DFT results

MoAsI in R3m, isolated sheet, 5-layer | PBE+D3(BJ) | mean NN distance: 2.625 Å | distance between the outermost atomic planes: 29.08 Å | mean interlayer distance: 6.370 Å
RhMnS4(010) surface in P21/c, 5.5 Å thick film | DFT-PBEsol (remark: doubtful) | mean NN distance: 2.204 Å | film thickness measured between the outermost atomic centers: 4.009 Å | minimum interatomic distance: 2.173 Å
GeSb2Se2Te2 in R3m, isolated sheet, 2-layer | rev-vdW-DF2 | mean NN distance: 2.877 Å | distance between the outermost atomic planes: 24.44 Å | mean interlayer distance: 13.51 Å
Sn2SSe in Amm2, isolated sheet, layer number N = 1 | r2SCAN+rVV10 | mean NN distance: 2.611 Å | distance between the outermost atomic planes: 2.874 Å | lattice parameter a: 4.178 Å